Computed values

ordered MgSe0.5Te0.5 (Cm, No. 8), Sb dopant on a Se site (Sb_Se) (site 2 of 2), on 1 of 12 sublattice sites
functional: r2SCAN meta-GGA
net spin moment of the cell: 1 μB
largest spin moment on one atom: 0.362 μB

MoRu3Si2, slab model of the (110) surface, thickness ≈ 8 Å, indices referred to the ordered cell, Ni substituted for the outermost Ru
functional: GGA-PBEsol
mean distance to the nearest neighbour: 2.372 Å
height between the outermost atoms: 6.250 Å
distance from a replaced site to the nearest atom of the rest of the film: 2.215 Å

Zn4STe3 (P3m1), Ga substituting for Zn (site 4 of 4), 1 in 16
functional: GGA-PBEsol
substitution energy: 1.01 eV

ScNiAl2 (Cmcm, No. 63)
functional: r2SCAN+rVV10
volume: 15.7 Å³ per atom

Ge3C2 (Imm2, No. 44), neutral H at an interstitial site (H_i), 30-atom supercell, Ge-rich conditions
functional: r2SCAN+D3(BJ)-ATM+SOC
remark: doubtful: it includes the strain energy of another functional's geometry
defect formation energy: 1.43 eV

ordered Cs0.2Rb0.8Br (I4/mmm, No. 139), (110) slab, 3.5 Å thick
functional: PET-OMat-S (machine-learned potential)
surface energy: 0.10 J/m²

Ba3MoO6 (C2/m), (010) surface, 9.1 Å film
functional: BEEF-vdW
remark: doubtful: the cells may differ in a second way, such as a distortion that only some of them made, so their differences needn't come from the stated change
calculated band gap: 1.64 eV

haydeeite (MgH6Cu3O6Cl2), neutral Cu-site vacancy (V_Cu), 36-atom simulation cell, with respect to the elemental phases
functional: r2SCAN meta-GGA
defect formation energy: 3.15 eV

Rh2CuSi (Fm-3m, No. 225), Ni dopant on a Cu site (Ni_Cu), on 1 of 8 sublattice sites
functional: r2SCAN+rVV10
density of states within about 0.4 eV of the Fermi level: 0.444 states/eV per atom
spin polarisation near the Fermi level: -18.23 %
net spin moment of the cell: 1.843 μB
largest spin moment on one atom: 0.939 μB

Pt3PdS8 (R-3m), sheet, 2 layers
functional: r2SCAN+D3(BJ)
electron affinity: 5.34 eV

Ta3Mo5 (I4mm, No. 107), neutral Ta-site vacancy (V_Ta) (next to 8 Mo and 6 Ta), supercell of 32 atoms
functional: r2SCAN meta-GGA
remark: doubtful: the result may have an error that comes from the set-up or the analysis
mean outward shift of the defect site's first shell of neighbours: -0.025 Å

In3Ga3PSb5 (Cm, No. 8), B dopant on a Ga site (B_Ga) (site 1 of 3), 11.1% B doping
functional: GGA-PBEsol
calculated gap between filled and empty levels: 0.000 eV